Computed values

crystal  system  method  result
gaseous CH2CHOH  -  PBE0-D3(BJ)  d_C-H 1.08 Å; C-C distance 1.33 Å; d_C-O 1.35 Å; d_O-H 0.96 Å
gaseous CH3F  -  PBE0-D3(BJ)  C-L bond length (L bound through H) 1.091 Å; C-L bond length (L bound through F) 1.378 Å; q_IAO of the central C -0.20 e; net Bader charge on the C center 0.60 e
reactant complex of the gas-phase abstraction Ir(acac)(CO)2 + NH2 → Ir(CH3C(O)CHC(CH2)O)(CO)2 + NH3  doublet; acac: acetylacetonate  ωB97X-D3(BJ)  C-H bond length (bond that breaks during the reaction) 1.10 Å; Mayer bond index of the C-H bond that the reaction cleaves 0.94; r_N–H (bond formed during the reaction) 3.12 Å; Mayer bond order of the new N–H bond made by the reaction 0.00
the transition state of the gas-phase oxidative addition Ru(chd)(CO)2 + CH4 → RuH(CH3)(chd)(CO)2  singlet path; chd: 1,3-cyclohexadiene  ωB97X-D3(BJ)  interatomic distance R(C-H) of the cleaving bond 1.67 Å; C–H Mayer BO (bond being broken) 0.27; forming Ru–C bond length 2.23 Å; MBO of the forming Ru–C bond 0.71; forming Ru–H bond length 1.59 Å; MBO of the forming Ru–H bond 0.62
abstraction reaction In(CH3)3 + CH3 → In(CH2)(CH3)2 + CH4 in the gas phase  -  ωB97X-D3(BJ)  C–H interatomic distance for the bond that reacts in the first reactant 1.10 Å; Mayer bond order (MBO) of the reactive C–H bond in the first reactant 0.95; first reactant's Hirshfeld charge on indium 0.60 e; partial charge on the reacting carbon atom of the first reactant (Hirshfeld) -0.31 e
gaseous CHFBr2⁻  doublet, in loosely held pieces, anion of: dibromofluoromethane  ωB97X-D3(BJ)  C–H separation 1.101 Å; C–F separation 1.340 Å; C-Br distance (min.) 1.885 Å
gas-phase reaction Si(CH3)3(OCH3) + Si(O)(OSiH3)3 → Si(CH2)(CH3)2(OCH3) + Si(OH)(OSiH3)3  second reactant: a molecular model of a non-bridging oxygen, which is an Si-O radical; surface modeled: silica  ωB97X-D3(BJ)  C–H interatomic distance for the bond that reacts in the first reactant 1.10 Å; Mayer bond order (MBO) of the reactive C–H bond in the first reactant 0.94; partial charge on the reacting carbon atom of the first reactant (Hirshfeld) -0.24 e
gas-phase abstraction Ru(chd)(CO)3 + CH3 → Ru(cyclo[CH2CHCHCHCHCH])(CO)3 + CH4  chd: 1,3-cyclohexadiene  ωB97X-D3(BJ)  C–H interatomic distance for the bond that reacts in the first reactant 1.10 Å; Mayer bond order (MBO) of the reactive C–H bond in the first reactant 0.94; first reactant's Hirshfeld charge on ruthenium 0.28 e; partial charge on the reacting carbon atom of the first reactant (Hirshfeld) -0.08 e
transition state of the gas-phase abstraction Si(CH3)3(N(CH3)2) + H → Si(CH3)3(N(CH2)(CH3)) + H2  doublet path  ωB97X-D3(BJ)  interatomic distance R(C-H) of the cleaving bond 1.27 Å; C–H Mayer BO (bond being broken) 0.61; incipient H–H bond length 1.07 Å; Mayer bond order (MBO) of the H–H bond being formed 0.35
gaseous CHF2Cl⁺  doublet, cation of: chlorodifluoromethane  ωB97X-D3(BJ)  C–H separation 1.091 Å; r(C-F) (center to ligand) 1.251 Å; C–Cl separation 2.445 Å; Cl–C–F angle 99 °; Cl–C–H angle 90 °; angle between two C–F bonds 117 °
reactant complex of the gas-phase abstraction Cu(iPr-amd) + OH → Cu(CH3CH(CH2)NC(CH3)NCH(CH3)CH3) + H2O  doublet; iPr-amd: N,N'-diisopropylacetamidinate  ωB97X-D3(BJ)  C-H bond length (bond that breaks during the reaction) 1.10 Å; Mayer bond index of the C-H bond that the reaction cleaves 0.96; r_O–H (bond formed during the reaction) 3.42 Å; Mayer bond order of the new O–H bond made by the reaction 0.00
Ga(CH3)3 + Cl → Ga(CH2)(CH3)2 + HCl abstraction transition state in the gas phase  doublet path  ωB97X-D3(BJ)  interatomic distance R(C-H) of the cleaving bond 1.50 Å; C–H Mayer BO (bond being broken) 0.34; forming Cl–H bond length 1.46 Å; MBO of the forming Cl–H bond 0.62
transition state of the gas-phase abstraction Cu(iPr-amd) + CH3 → Cu(CH3CH(CH2)NC(CH3)NCH(CH3)CH3) + CH4  doublet path; iPr-amd: N,N'-diisopropylacetamidinate  ωB97X-D3(BJ)  interatomic distance R(C-H) of the cleaving bond 1.41 Å; C–H Mayer BO (bond being broken) 0.49; forming C–H bond length 1.36 Å; MBO of the forming C–H bond 0.51
the gas-phase abstraction Mo(PhEt)2 + H → Mo(cyclo[C(CH2CH2)CHCHCHCHCH])(PhEt) + H2  PhEt: ethylbenzene  ωB97X-D3(BJ)  C–H interatomic distance for the bond that reacts in the first reactant 1.10 Å; Mayer bond order (MBO) of the reactive C–H bond in the first reactant 0.97; first reactant's Hirshfeld charge on molybdenum 0.24 e; partial charge on the reacting carbon atom of the first reactant (Hirshfeld) -0.12 e
abstraction reaction Al(CH3)3 + OH → Al(CH2)(CH3)2 + H2O in the gas phase  -  ωB97X-D3(BJ)  C–H interatomic distance for the bond that reacts in the first reactant 1.10 Å; Mayer bond order (MBO) of the reactive C–H bond in the first reactant 0.94; first reactant's Hirshfeld charge on aluminum 0.59 e; partial charge on the reacting carbon atom of the first reactant (Hirshfeld) -0.32 e
reactant complex of the gas-phase abstraction Ir(EtCp)(chd) + CH3 → Ir(cyclo[C(CH2CH2)CHCHCHCH])(chd) + CH4  doublet; chd: 1,3-cyclohexadiene  ωB97X-D3(BJ)  C-H bond length (bond that breaks during the reaction) 1.10 Å; Mayer bond index of the C-H bond that the reaction cleaves 0.96; r_C–H (bond formed during the reaction) 3.38 Å; Mayer bond order of the new C–H bond made by the reaction 0.00
the gas-phase abstraction Ru(PhEt)(chd) + H → Ru(cyclo[C(CHCH3)CHCHCHCHCH])(chd) + H2  PhEt: ethylbenzene, chd: 1,3-cyclohexadiene  ωB97X-D3(BJ)  C–H interatomic distance for the bond that reacts in the first reactant 1.10 Å; Mayer bond order (MBO) of the reactive C–H bond in the first reactant 0.94; first reactant's Hirshfeld charge on ruthenium 0.32 e; partial charge on the reacting carbon atom of the first reactant (Hirshfeld) -0.07 e
transition state of the gas-phase abstraction Pt(CH3)2(cod) + OH → Pt(cyclo[CH2CH2CHCHCH2CHCHCH])(CH3)2 + H2O  doublet path; cod: 1,5-cyclooctadiene  ωB97X-D3(BJ)  interatomic distance R(C-H) of the cleaving bond 1.19 Å; C–H Mayer BO (bond being broken) 0.71; forming O–H bond length 1.38 Å; MBO of the forming O–H bond 0.32
reactant complex of the gas-phase abstraction Ru(EtCp)(dmpd) + OH → Ru(cyclo[C(CHCH3)CHCHCHCH])(dmpd) + H2O  doublet; dmpd: 2,4-dimethylpentadienyl  ωB97X-D3(BJ)  C-H bond length (bond that breaks during the reaction) 1.10 Å; Mayer bond index of the C-H bond that the reaction cleaves 0.92; r_O–H (bond formed during the reaction) 2.26 Å; Mayer bond order of the new O–H bond made by the reaction 0.00
gas-phase reaction Al(CH3CH(CH3)O)(CH3)2 + Si(O)(OSiH3)3 → Al(CH3CH(CH3)O)(CH2)(CH3) + Si(OH)(OSiH3)3  second reactant: a molecular model of a non-bridging oxygen, which is an Si-O radical; surface modeled: silica  ωB97X-D3(BJ)  C–H interatomic distance for the bond that reacts in the first reactant 1.10 Å; Mayer bond order (MBO) of the reactive C–H bond in the first reactant 0.93; first reactant's Hirshfeld charge on aluminum 0.61 e; partial charge on the reacting carbon atom of the first reactant (Hirshfeld) -0.31 e
the gas-phase reaction Si(CH3)3(NHSi(CH3)3) + Si(O)(OSiH3)3 → Si(CH2)(CH3)2(NHSi(CH3)3) + Si(OH)(OSiH3)3  second reactant: a molecular model of a non-bridging oxygen, which is an Si-O radical; surface modeled: silica  ωB97X-D3(BJ)  C–H interatomic distance for the bond that reacts in the first reactant 1.10 Å; Mayer bond order (MBO) of the reactive C–H bond in the first reactant 0.93; partial charge on the reacting carbon atom of the first reactant (Hirshfeld) -0.24 e
gaseous CH3NHCN  -  PBE0-D3(BJ)  d_C-H 1.09 Å; shortest C-N interatomic distance 1.160 Å; max. C-N bond length 1.46 Å; d_N-H 1.01 Å
the gas-phase abstraction Ru(chd)(CO)3 + H → Ru(cyclo[CH2CHCHCHCHCH])(CO)3 + H2  chd: 1,3-cyclohexadiene  ωB97X-D3(BJ)  C–H interatomic distance for the bond that reacts in the first reactant 1.10 Å; Mayer bond order (MBO) of the reactive C–H bond in the first reactant 0.94; first reactant's Hirshfeld charge on ruthenium 0.28 e; partial charge on the reacting carbon atom of the first reactant (Hirshfeld) -0.08 e
the reactant complex of the gas-phase abstraction Nb((CH3)3CN)(N(CH3)2)3 + H → Nb((CH3)3CN)(CH3NCH2)(N(CH3)2)2 + H2  doublet  ωB97X-D3(BJ)  C-H bond length (bond that breaks during the reaction) 1.10 Å; Mayer bond index of the C-H bond that the reaction cleaves 0.94; H–H distance (bond formed in the reaction) 2.80 Å; H–H Mayer bond order (bond formed in the reaction) 0.00
gaseous CH3C(O)NCH2  -  PBE0-D3(BJ)  d_C-H 1.09 Å; shortest C-N interatomic distance 1.260 Å; max. C-N bond length 1.41 Å; C-C distance 1.50 Å; d_C-O 1.20 Å
transition state of the gas-phase abstraction Rh(acac)(cod) + OH → Rh(cyclo[CH2CH2CHCHCH2CHCHCH])(acac) + H2O  doublet path; acac: acetylacetonate, cod: 1,5-cyclooctadiene  ωB97X-D3(BJ)  interatomic distance R(C-H) of the cleaving bond 1.36 Å; C–H Mayer BO (bond being broken) 0.54; forming O–H bond length 1.27 Å; MBO of the forming O–H bond 0.41
gas-phase abstraction Rh(Me-amd)(CO)2 + OH → Rh(CH3NC(CH3)NCH2)(CO)2 + H2O  Me-amd: N,N'-dimethylacetamidinate  ωB97X-D3(BJ)  C–H interatomic distance for the bond that reacts in the first reactant 1.10 Å; Mayer bond order (MBO) of the reactive C–H bond in the first reactant 0.96; first reactant's Hirshfeld charge on rhodium 0.22 e; partial charge on the reacting carbon atom of the first reactant (Hirshfeld) -0.07 e